DFT results

| compound | system | functional | distance from the Ti atom to its nearest neighbour, Ge (charge +2) [Å] | distance from the Ti atom to its nearest neighbour, Ge (charge +1) [Å] |
|---|---|---|---|---|
| Ge | Ti at an interstitial site | HSE06 | 2.57 | 2.56 |